Task: estimate the PBE result for the titanium tantalum nickel silicide TiTaNi₂Si₄ (P2/m, no. 10).
Answer: average of the 10 shortest interatomic distances from the Ta site 2.697 angstrom

Q: What does r2SCAN give for ZrTaTi₂Ge₂Si₆ (C2, no. 5)?
A: The average of the 10 shortest interatomic distances from the Ta site is 2.727 angstrom.